First-principles data

GGA-PBEsol run on cation-codoped polar orthorhombic ZrO₂ containing Sc (6.25% of cation sites) and Ta (6.25% of cation sites), unstressed, one Zr₂₈Sc₂Ta₂O₆₄ special quasi-random structure, single-domain, long axis labelled 1, positive 3 along the polarization relative to the fluorite parent phase (remark: not checked against measurements) finished: d33 = -2.4 pm/V, d31 = -2.9 pm/V, d32 = -2.9 pm/V, d15 = -3.5 pm/V, d24 = 9.6 pm/V, substrate-clamped piezoelectric response d33,f along c = -4.24 pm/V
r²SCAN+rVV10 run on Te(tBu)2 adsorbed on α-cristobalite SiO2(101) with 4.9 single silanols per nm², adsorbed as the whole molecule, 0.61 per square nanometre finished: minimum non-bonding separation of adsorbate Te from surface H = 2.56 Å, largest Te-C bond length change upon adsorption = 0.014 Å
ωB97M-V//PBE0-D3(BJ) run on the gas-phase reaction SeH(iBu) → Se + isobutane (remark: not checked against measurements) finished: enthalpy change of the reaction at 298 K = 147.2 kJ/mol, reaction Gibbs free energy at 298 K and 1 bar = 115 kJ/mol, reaction Gibbs free energy at 500 K and 1 bar = 93 kJ/mol, reaction Gibbs free energy at 700 K and 1 bar = 71 kJ/mol
GGA-PBEsol run on Σ43 (335)[1-10] symmetric tilt grain boundary in rock-salt TaC (remark: not checked against measurements) finished: interfacial energy of the grain boundary = 2.206 J/m2
r²SCAN run on elemental rhodium (Rh) (Fm3̄m), interstitial O atom (Oᵢ), ground-state configuration, O adjacent to 4 Rh finished: partial charge on oxygen from Bader analysis = -0.85 e, V_Bader(O) = 7.2 Å³
r²SCAN with HSE06 band edges run on zircon-type ZrSiO₄, Au on the Si site (Au_Si) (remark: spin-orbit coupling matters here, and is left out; less sure for a partly filled d or f shell; the host's gap may be too narrow) finished: (2-/3-) CTL above the VBM = 4.05 eV, (2-/3-) CTL below the CBM = 2.40 eV
B2GP-PLYP-D3(BJ)//ωB97X-D3(BJ) run on gas-phase dissociative electron attachment e⁻ + GeCl2(NEt2) → GeCl2⁻ + NEt2 (remark: not checked against measurements) finished: reaction threshold energy from thermochemistry at 0 K = -0.11 eV
RPBE run on regular Si-O bond near the interface of nitrided SiO2 on 4H-SiC(11-20), 0.7 Å into the amorphous SiO2 from interface 1, total charge 0, reaction: Si-O + H2O → Si-OH + H-O (remark: one path at one site in one model; may include a change elsewhere in the stack; not checked against measurements) finished: Ea,fwd = 1.01 eV, activation energy of the reverse reaction = 0.28 eV, reaction energy, ΔE = 0.73 eV
LAK on r²SCAN geometries run on amorphous multicomponent oxide with In, Ga and Zn cations in a mole ratio of 3:1:1, O atom (bonded to 3 In and 1 Zn; 3.03 Å from the defect) at an O vacancy holding one H (charge +1; as H on metal; the missing O was bonded to 2 In, 1 Ga and 1 Zn; nearest metals Ga at 1.9 Å, In at 2.4 Å, In at 2.5 Å, Zn at 2.6 Å and In at 3.4 Å) (remark: such values missed their lab check; a learned potential made the glass) finished: ¹⁷O quadrupole coupling constant (C_Q) = -2.27 MHz
transition-state theory on r²SCAN+rVV10 run on clean C54-TiSi₂(001), reaction C5H13O2Si* → C3H7* + C2H6O2Si* at a full inhibitor layer of trimethoxy(propyl)silane (bound by Si(nPr)(OMe)3 → SiC5H13O2* + CH3O*; 1.3 per nm²), slab cell with a surface area of 1.57 nm² (remark: this method missed its lab check on layers' densities and losses; the slab has a lower form) finished: Arrhenius parameter Ea for the forward rate constant at 250 °C = 1.86 eV, log10 of the forward pre-exponential factor (in s⁻¹) at 250 °C = 13.2, log10 of the forward rate constant in s⁻¹ at 250 °C = -4.7, log10(forward TOF / s⁻¹) at 250 °C, without the back reaction = -4.7
harmonic transition-state theory on rev-vdW-DF2 run on CH₃CHC* → CH₂CHC* + H* on Ru(0001) (remark: this method missed its lab check on barriers) finished: lg(k_fwd/s⁻¹) at 200 °C = 6.8, lg(k_fwd/s⁻¹) at 300 °C = 7.9, lg(k_fwd/s⁻¹) at 400 °C = 8.6, log10(k_rev/s⁻¹) at 300 °C, per site at unit coverages = 5.7
ωB97M-V//ωB97X-D3(BJ) run on gas-phase dissociative electron attachment e⁻ + ZrCl3(OSiMe3) → ZrCl3⁻ + OSiMe3 (remark: not checked against measurements; a ground state's spin is unsure) finished: reaction threshold energy from thermochemistry at 0 K = 4.34 eV
HSE06 (partly with r²SCAN force constants) + T-matrix and Boltzmann transport run on diamond (carbon), interstitial Mg atom (Mgᵢ), q = +2, defect density 1×10²⁰ cm⁻³, without phonon-carrier scattering (remark: the same calculation in r2SCAN missed its lab check on dopants that give free carriers; from a small supercell, whose images affect the defect strongly) finished: phonon heat conductivity at a temperature of 200 K = 1410 W/m-K, phonon heat conductivity at a temperature of 400 K = 490 W/m-K, phonon heat conductivity at a temperature of 600 K = 384 W/m-K
PBEsol on r²SCAN geometries run on single interstitial Mg atom in a-MgAl₂O₄, cell average, taking the minimum-energy configuration from each cell (remark: not checked against measurements; a learned potential made the glass; charge or spin leaves the guest in some cells; a charge between them is left out, as it didn't stay on the guest) finished: (2+/0) CTL above the VBM = 3.10 eV
ωB97M-V//ωB97X-D3(BJ) run on ligand-exchange intermediate for HfF₄(g) + AlH₃(g) → HfHF₃(g) + AlH₂F(g), total spin 0, having both the existing and the new bonds (remark: not checked against measurements) finished: enthalpy minus the summed enthalpies of the isolated reactants, all at 298 K = -109.5 kJ/mol
r²SCAN+rVV10 run on clean Ge(001)-2×1, reaction Al (second layer) + Ge (top layer) → Al (top layer) + Ge (second layer) (direct exchange between the top two layers; the two bonded atoms swap places directly, with no adatom or vacancy to help), 2.56 nm² cell (remark: not checked against measurements; its electronic state is in doubt) finished: E_act = 1.38 eV, reverse reaction barrier = 1.76 eV
r²SCAN-D4//ωB97X-D3(BJ) run on gaseous SiCl(NH3), name: amminechlorosilicon (remark: not checked against measurements) finished: IE_v = 6.46 eV, IE_ad = 6.33 eV, adiabatic electron affinity (AEA) with the anion as a loose complex of fragments = 0.65 eV, vertical detachment energy of the anion (weakly bound fragments) = 1.76 eV
r²SCAN+rVV10 run on vacancy of S beside a vacancy of S across the layer in free-standing monolayer SnS (puckered) (remark: a further charge may be stable) finished: favored charge state with the Fermi energy at the gap centre = 0.00 e
rev-vdW-DF2 run on SiClCH₃* → CH₃* + SiCl* on the Si-terminated ZrSi₂(021) surface (c < a < b) finished: breaking C-Si bond distance at the TS = 2.25 Å, transition-state imaginary-mode wavenumber with immobile slab atoms, sign dropped = 211 cm^-1, net QTAIM charge on the adsorbate in the transition state = -0.54 e, zero-point energy contribution to the forward activation barrier = -0.04 eV
HSE06//r²SCAN+rVV10 run on rearranged form of amorphous Si3N4 with F and NH, after replacing 2.6 N per nm² by 3 F each, removal of one surface atom as SiF4(g), A = 1.16 nm² per surface cell (remark: not checked against measurements; a rebuilt layer, which a real surface needn't reach; an upper bound; one patch of a glass that a learned potential made) finished: ΔE_removal at the most favorable site found, with any ligands drawn from the surface = 2.91 eV
HSE06 on r²SCAN geometries run on amorphous Ga-Zn oxide (Ga:Zn = 5:1), Ga atom (neighbours O at 1.82, 1.84, 1.85 and 1.85 Å; nearest metal Ga at 3.09 Å; 3.67 Å from the defect) at an O vacancy holding one H (charge 0; as H on metal; the missing O was bonded to 3 Ga; nearest metals Ga at 1.6 Å, Ga at 1.8 Å, Ga at 2.3 Å, Ga at 3.4 Å and Ga at 3.5 Å) (remark: not checked against measurements; a learned potential made the glass; this method's Ga and In couplings were 30 to 70% too small in two measured radicals; the isotropic part lacks core polarization; this form is never the stable one in HSE06) finished: ⁶⁹Ga isotropic hyperfine coupling constant = 49.4 MHz, smallest-magnitude principal value of the ⁶⁹Ga hyperfine tensor = 46.9 MHz, gallium-69 principal hyperfine parameter A of intermediate magnitude = 47.1 MHz, gallium-69 principal hyperfine parameter A of largest magnitude = 54.2 MHz
PBEsol + transition-state theory with r²SCAN vibrations run on Al adatom on Al-terminated D023 Al3Zr(112), without reconstruction, thermodynamically most stable termination (remark: the same calculation in r2SCAN missed its lab check on pure metals' adatoms) finished: log10 of the [1̄10]-direction defect diffusion coefficient in cm²/s at 300 °C = -3.4, lg(δD) for surface mass transport parallel to [1̄10], δD in cm³/s, T = 100 °C, stoichiometric crystal = -20.4, lg(δD) for surface mass transport parallel to [1̄10], δD in cm³/s, T = 300 °C, stoichiometric crystal = -16.5, lg(δD) for surface mass transport parallel to [1̄10], δD in cm³/s, T = 400 °C, stoichiometric crystal = -15.5
r²SCAN+rVV10//rev-vdW-DF2 run on surface reaction Al(CH₃CH(CH₂)CH₃)(CH₃)(ads) → Al(CH₃)(ads) + CH₃CH(CH₂)CH₃(ads) on the Al termination of Al₃Ta(110) (remark: this method puts whole depositions too far uphill) finished: ΔE of reaction with adsorbates at infinite separation = 0.38 eV
scalar-relativistic Hartree-Fock run on isolated neutral K–Pd diatomic system, head-on approach along the lowest potential curve found, at the stated c.m. energy (remark: not checked against measurements) finished: classical turning point at 1000 eV = 0.581 Å, classical turning point at 3000 eV = 0.3957 Å